Calculations on the Cuᵢ-Ba(Hf) associate in m-HfO₂ (charge 0, spin 1/2, about C1 symmetry, nucleus: Ba with 7 O at 2.35 to 2.62 Å, part of the defect, 3.13 Å from the atom with the most spin) with DD-PBE0 on HSE06 geometries yield a spin density integrated over the atom's Voronoi cell of -0.001 electrons.
With HSE, we obtain for Cr(Al) in w-AlN (charge -2, spin 5/2, about C3v symmetry, nucleus: Cr with 4 N at 2.13 to 2.15 Å, part of the defect and with the most spin) a spin density integrated over the atom's Voronoi cell of 4.216 electrons, a local s-channel spin population (PAW-sphere projection) of 0.033 electrons, a p-orbital spin population in the atom's PAW sphere of 0.088 electrons and an integrated d spin density inside the atomic PAW sphere of 3.848 electrons.
Calculations on Mo(Si) in 4H-SiC (P6₃mc, No. 186) (4H polytype, charge 0, spin 1, on the quasi-cubic site of Si, about C3v symmetry, nucleus: C with 4 Si at 1.88 to 1.89 Å, 4.35 Å from the atom with the most spin, mean of 6 alike) with r2SCAN on HSE06 geometries yield a spin density integrated over the atom's Voronoi cell of 0.004 electrons.
Calculations on As on Ga's site next to Be on Ga's site in zinc-blende GaAs (F-43m) (charge 0, spin 1/2, about Cs symmetry, nucleus: Ga with 4 As at 2.45 to 2.46 Å, 10.14 Å from the atom with the most spin) with PBEsol on HSE06 geometries yield a spin density integrated over the atom's Voronoi cell of 0.011 electrons.